Simulation summary

formula; symmetry; system; functional; result; lab value
hexagonal BiK3; #194; pressure: 1 GPa; DFT (PBEsol); "a-axis lattice constant 5.980 angstrom; c-axis length 10.59 angstrom; mass per unit volume 3.304 g/cm^3; average nearest-neighbour interatomic distance 3.487 angstrom; shortest Bi–X distance (X in the first shell) 3.453 angstrom; maximum distance from Bi to its first-shell neighbors 3.881 angstrom"; "BiK3 (DO18, P63/mmc) at ambient pressure: a = 6.19, c = 10.95 Å; BiK3 (P63/mmc) at ambient pressure: density 2.98 g/cm³"
CoRu6Mo; #35; under uniaxial strain of -0.8% in the [010] direction; r2SCAN meta-GGA; "a-axis lattice constant 5.420 angstrom; b-axis lattice constant 8.438 angstrom; c-axis length 4.673 angstrom; mass per unit volume 11.83 g/cm^3; average nearest-neighbour interatomic distance 2.603 angstrom; shortest Ru–X distance (X in the first shell) 2.592 angstrom"; -
ReMoNb2S8; #156; -; r2SCAN+rVV10; "a-axis lattice constant 3.275 angstrom; c-axis length 24.32 angstrom; mass per unit volume 5.325 g/cm^3; average nearest-neighbour interatomic distance 2.436 angstrom"; -
W3VO8; #71; under uniaxial strain of -3.6% in the [001] direction; r2SCAN meta-GGA; "a-axis lattice constant 5.775 angstrom; b-axis lattice constant 6.791 angstrom; c-axis length 6.609 angstrom; mass per unit volume 9.361 g/cm^3; average nearest-neighbour interatomic distance 1.936 angstrom; shortest W–X distance (X in the first shell) 1.956 angstrom"; -
MoWB4; R-3m; R-3m order with 14% unlike pairs; r2SCAN meta-GGA; "a-axis lattice constant 3.013 angstrom; c-axis length 41.87 angstrom; mass per unit volume 9.776 g/cm^3; average nearest-neighbour interatomic distance 1.935 angstrom"; -
2H-MoTe2; P63/mmc; -; r2SCAN+rVV10; "a-axis lattice constant 3.542 angstrom; c-axis length 14.18 angstrom; mass per unit volume 7.569 g/cm^3; average nearest-neighbour interatomic distance 2.721 angstrom; shortest Mo–X distance (X in the first shell) 2.721 angstrom; maximum distance from Mo to its first-shell neighbors 2.721 angstrom"; a = 3.519, c = 13.964 Å (2H, slightly Te-deficient, MoTe2-x with x 0.01 to 0.1), density 7.7 g/cm³ (hexagonal, 298 K)
Nb2SiC; #194; -; r2SCAN meta-GGA; "a-axis lattice constant 3.227 angstrom; c-axis length 12.33 angstrom; mass per unit volume 6.745 g/cm^3; average nearest-neighbour interatomic distance 2.324 angstrom; shortest Si–X distance (X in the first shell) 2.651 angstrom; maximum distance from Si to its first-shell neighbors 2.651 angstrom"; -
In2PbCl2Br2; C2/m; -; r2SCAN+rVV10; "a-axis lattice constant 15.28 angstrom; b-axis lattice constant 4.269 angstrom; c-axis length 7.681 angstrom; mass per unit volume 4.828 g/cm^3; average nearest-neighbour interatomic distance 2.979 angstrom; conventional unit cell angle β 113.6 °"; -
Ni5In3; Cmmm; -1.6% biaxial strain in the (010) plane; r2SCAN meta-GGA; "a-axis lattice constant 6.867 angstrom; b-axis lattice constant 8.146 angstrom; c-axis length 3.922 angstrom; mass per unit volume 9.655 g/cm^3; average nearest-neighbour interatomic distance 2.581 angstrom; shortest Ni–X distance (X in the first shell) 2.547 angstrom"; -
InScSi2O7; #74; -; r2SCAN meta-GGA; "a-axis lattice constant 6.584 angstrom; b-axis lattice constant 6.690 angstrom; c-axis length 9.358 angstrom; mass per unit volume 5.284 g/cm^3; average nearest-neighbour interatomic distance 1.852 angstrom; shortest Si–X distance (X in the first shell) 1.780 angstrom"; -
ZrMoWO8; Cm; -1.5% uniaxial strain along [010]; DFT (PBEsol); "a-axis lattice constant 9.764 angstrom; b-axis lattice constant 5.929 angstrom; c-axis length 6.431 angstrom; mass per unit volume 4.520 g/cm^3; average nearest-neighbour interatomic distance 1.809 angstrom; shortest O–X distance (X in the first shell) 1.760 angstrom"; -
BaGeTeO6; #188; -; r2SCAN meta-GGA; "a-axis lattice constant 5.110 angstrom; c-axis length 11.65 angstrom; mass per unit volume 5.466 g/cm^3; average nearest-neighbour interatomic distance 1.999 angstrom"; -
V4SiSe8; F-43m; -; r2SCAN meta-GGA; "a-axis lattice constant 10.30 angstrom; mass per unit volume 5.243 g/cm^3; average nearest-neighbour interatomic distance 2.418 angstrom"; -
GaNiPtSc; #186; -; r2SCAN meta-GGA; "a-axis lattice constant 4.178 angstrom; c-axis length 8.330 angstrom; mass per unit volume 9.720 g/cm^3; average nearest-neighbour interatomic distance 2.571 angstrom"; -
UNa2F8; #139; +2.4% biaxial strain parallel to (001); HSE06 hybrid DFT; "a-axis lattice constant 5.743 angstrom; c-axis length 10.39 angstrom; mass per unit volume 4.224 g/cm^3; average nearest-neighbour interatomic distance 2.171 angstrom; shortest F–X distance (X in the first shell) 2.104 angstrom; maximum distance from F to its first-shell neighbors 2.104 angstrom"; unstrained UNa2F8 (I4/mmm): a = 5.27, c = 11.2 Å (single crystal, X-ray diffraction)
BiMoN3; Ama2; +2% uniaxial strain along [100]; HSE06 hybrid DFT; "a-axis lattice constant 3.837 angstrom; b-axis lattice constant 14.29 angstrom; c-axis length 5.643 angstrom; mass per unit volume 7.447 g/cm^3; average nearest-neighbour interatomic distance 1.935 angstrom; shortest N–X distance (X in the first shell) 1.764 angstrom"; -